Simulation summary

Br4CsF4Rb3 [Amm2, #38] was studied in LAK (remark: doubtful: it includes the strain energy of another functional's geometry), where its E_mix (ref. RbBrF and CsBrF, both I4/mmm) equals 8.333 meV per atom.